First-principles data

rutile stannic oxide, interstitial Li, in the q = +1 charge state by DFT-HSE06 -> on-site force constant of Li (softest direction) 3.4 eV/Å², on-site force constant of Li (intermediate direction) 11.8 eV/Å², on-site force constant of Li (stiffest direction) 11.8 eV/Å²